α-Al2O3 in R-3c by PBEsol → high-frequency dielectric constant 3.28 [measured: electronic permittivity = 3.1 (single crystal, 300 K)]
NaBrO3 in P2_13 by B3LYP → high-frequency dielectric constant 2.50
stibnite Sb2S3 in Pnma, based on the r²SCAN-rVV10 crystal structure by r²SCAN with spin-orbit coupling (remark: by independent particles and with the shift to HSE06's gap) → high-frequency dielectric constant 11.4 [measured: electronic permittivity = 7.2 (in the basal plane, 320 K, infrared reflectance)]
rock-salt PbTe by HSE06 → high-frequency dielectric constant 21.7 [measured: electronic permittivity = 32.8 (low temperature)]